CrSbSe(0 0 1) (space group P2_13, No. 198), 9.4 Å film / r²SCAN / computed band gap 0.2 eV